r2SCAN on HSE06 geometries predicts that La on Zr's site next to W on Hf's site in HfZrO4 in Pc (polar orthorhombic phase, Hf and Zr in alternate (001) planes, charge 0, spin 1/2, about C1 symmetry, nucleus: W with 7 O at 1.85 to 2.28 Å, part of the defect and with the most spin) has a net spin on the atom (in its Voronoi cell) of 0.734 electrons.
HSE06 ΔSCF on r2SCAN geometries predicts that a random atom in amorphous In-Ga-Zn oxide (In:Ga:Zn = 3:1:1) (defect-free) (remark: not checked against measurements; a learned potential made the glass) has a core-level O 1s binding-energy shift (relative to its element's mean in the defect-free film, mean over the 5 sites where it's bonded to 2 In and 2 Zn) of -0.38 eV, a core-level O 1s binding-energy shift (relative to its element's mean in the defect-free film, mean over the 9 sites where it's bonded to 3 In) of -0.37 eV, a core-level O 1s binding-energy shift (relative to its element's mean in the defect-free film, mean over the 9 sites where it's bonded to 3 In and 1 Ga) of 0.31 eV, a core-level O 1s binding-energy shift (relative to its element's mean in the defect-free film, mean over the 5 sites where it's bonded to 3 In and 1 Zn) of -0.08 eV, a core-level O 1s binding-energy shift (relative to its element's mean in the defect-free film, mean over the 6 sites where it's bonded to 4 In) of 0.03 eV and a core-level Zn 2p binding-energy shift (relative to its element's mean in the defect-free film, mean over 16 sites) of 0.11 eV.
HSE06-D3(BJ)//r2SCAN+rVV10 with a CCSD(T) cluster correction gives the reaction O-SiH2(NEt2)* + H2O2 → O-SiH2(OOH)* + HNEt2 (co-reactant's ligand exchange; following O-H* + SiH2(NEt2)2 → O-SiH2(NEt2)* + HNEt2; the grafted Si is bonded to one O of the surface) on (101) surface of α-cristobalite SiO2 with 4.9 Q³ silanols per nm² (1.63 nm² cell) (remark: r2SCAN+rVV10 missed its lab check on barriers; other bonds change too) an activation barrier (from the adsorbed state) of 0.49 eV, a transition-state energy (relative to the separated reactants) of -0.14 eV, a reverse barrier (from the adsorbed products) of 0.90 eV and an overall barrier (largest rise from any state to a later one, desorption included) of 0.76 eV.
RPBE on rescaled r2SCAN geometries predicts that an extra F atom in amorphous W36Si14N50 (in one cell, at the highest saddle of the easiest endless path, with nearby atoms Si 1.92, W 2.13, N 2.16 Å away, without zero-point energy) (remark: not checked against measurements; a cell of the glass isn't fully settled; the settled glass's own saddles weren't calculated, which makes the barrier unsure; for H in metallic glasses such barriers are mostly above the measured ones; a learned potential made the glass) has an activation energy of permeation (per atom, from F2 gas) of -0.56 eV and an activation energy of diffusion of 2.73 eV.
RPBE//r2SCAN+rVV10 predicts that the reaction CH3(g) + H* → CH4(g) (abstraction by a radical) at a surface N atom on AlN(000-1) covered with H (H on three top atoms in four, 1.00 nm² cell) (remark: not checked against measurements) has an adsorption energy before reaction (negative if bound) of 0.03 eV, a reaction energy (from the separated reactants to the separated products) of -0.13 eV, a reaction energy (from the separated reactants to the adsorbed products, before desorption) of -0.05 eV and a desorption energy of the gaseous product of -0.07 eV.
transition-state theory on r2SCAN+rVV10 predicts that the reaction Si-H* + Ga(NMe2)3 → Si-Ga(NMe2)2* + HNMe2 (ligand exchange on a hydrogen-ended surface) on dimerized silicon (100)-(2×1) with one Si–H bond per dimer atom (1.18 nm² cell) (remark: not checked against measurements) has a log10 of the rate constant of crossing the barrier in s⁻¹ (from the adsorbed state, 100 °C) of 4.3, a log10 of the rate constant of crossing the barrier in s⁻¹ (from the adsorbed state, 200 °C) of 6.1, a log10 of the rate constant of crossing the barrier in s⁻¹ (from the adsorbed state, 300 °C) of 7.4 and a log10 of the rate constant of crossing the barrier in s⁻¹ (from the adsorbed state, 400 °C) of 8.2.
HSE gives a pair made of a C-on-Si antisite defect and S incorporated on the C sublattice in 4H-SiC (in its lowest form at each charge) (remark: not checked against measurements) a lowest principal value of the elastic dipole (positive if it expands the crystal) (charge +1, Fermi level at the valence band top) of -6.4 eV, a middle principal value of the elastic dipole (positive if it expands the crystal) (charge +1, Fermi level at the valence band top) of -1.1 eV and a highest principal value of the elastic dipole (positive if it expands the crystal) (charge +1, Fermi level at the valence band top) of 14.4 eV.
LAK on r2SCAN geometries gives a Ga atom (bonded to 4 O; 3.91 Å from the defect) at an O vacancy holding two H (charge 0; as two H on metals; the missing O was bonded to 2 Ga and 1 Zn; nearest metals Ga at 1.7 Å, Ga at 2.9 Å, Ga at 3.1 Å, Zn at 3.6 Å and Ga at 3.7 Å) in amorphous Ga-Zn oxide (Ga:Zn = 1:1) (remark: such values missed their lab check; a learned potential made the glass; includes a lasting rearrangement of the glass) a quadrupole coupling C_Q of ⁷¹Ga of -12.1 MHz.
LAK on r2SCAN geometries gives an O atom (bonded to 4 In at 2.11 to 2.30 Å) in amorphous In2O3 (defect-free, quenched sample 5) (remark: such values missed their lab check; a learned potential made the glass) a quadrupole coupling C_Q of ¹⁷O of 1.98 MHz.
transition-state theory on PBEsol with r2SCAN+rVV10's prefactor predicts that a single Al adatom on Ag(100) (remark: the same calculation in r2SCAN+rVV10 missed its lab check on barriers; the prefactor is assumed, and may be tenfold off) has a rate per path of exchange with a surface atom (25 °C) of 100000 s⁻¹, a rate per path of exchange with a surface atom (100 °C) of 3.8e+06 s⁻¹, a rate per path of exchange with a surface atom (250 °C) of 2.3e+08 s⁻¹ and a rate per path of exchange with a surface atom (400 °C) of 2.2e+09 s⁻¹.
r²SCAN gives Sb incorporated on the C sublattice in hexagonal Ti2AlC in P63/mmc a Bader charge of Sb of -1.14 e, a magnetic moment of Sb of 0 μB, a relaxation volume of 26.0 Å³, a shortest Sb-Ti distance of 2.45 Å and a shortest Sb-C distance of 3.10 Å.
optB86b-vdW on r2SCAN geometries predicts that vacancy-mediated migration of Ga in cubic RuSi in Pm-3m (on Ru's site, paired with a vacancy of Ru) (remark: not checked against measurements; may not be converged with the cell's size) has a solute-vacancy binding energy (positive if they attract) of 0.25 eV.
r²SCAN predicts that an O atom (bonded to 2 In and 1 Ga; 3.61 Å from the defect) at interstitial H (charge -1; as H on metal; nearest metals Zn at 1.8 Å, In at 1.8 Å, In at 2.7 Å, Zn at 3.3 Å and Zn at 3.3 Å) in a-InGaZnO (In:Ga:Zn = 3:2:1) (remark: such values missed their lab check; a learned potential made the glass; usually not the lowest form at this charge) has a quadrupole coupling C_Q of ¹⁷O of 5.34 MHz and a field-gradient asymmetry η of 0.39.
r²SCAN predicts that a pair made of Ca incorporated on the Hf sublattice and Si incorporated on the Hf sublattice in monoclinic HfO2 (charge -2) (remark: such values missed their lab check) has an initial-state O 1s binding-energy shift from the perfect crystal (one atom 1.3 Å from the defect's centre) of -0.36 eV, an initial-state O 1s binding-energy shift from the perfect crystal (one atom 1.4 Å from the defect's centre) of -0.25 eV, an initial-state O 1s binding-energy shift from the perfect crystal (one atom 2.4 Å from the defect's centre) of 0.14 eV, an initial-state O 1s binding-energy shift from the perfect crystal (one atom 2.6 Å from the defect's centre) of -0.58 eV, an initial-state O 1s binding-energy shift from the perfect crystal (one atom 2.7 Å from the defect's centre) of -1.10 eV and an initial-state O 1s binding-energy shift from the perfect crystal (one atom 3.0 Å from the defect's centre, the lower in value of 2 sorts there) of -0.80 eV.
r²SCAN gives Ru migration along the fcc Ir Σ11 (113)[1-10] symmetric tilt GB (remark: this method missed its lab check; not relaxed in its magnetic state) a segregation energy from its most stable site in bulk Ir (negative if bound) of -0.01 eV.
TASK on r2SCAN geometries gives InAlP2 (space group P-4m2) in which Be replaces 3.12% of the In atoms (3.4×10²⁰ cm⁻³) (ordered alloy, periodic array of neutral dopants, at the undoped r2SCAN lattice, no spin-orbit coupling) (remark: not checked against measurements) a Fermi level below the valence band edge (undoped host with as many holes in jellium) of 0.155 eV.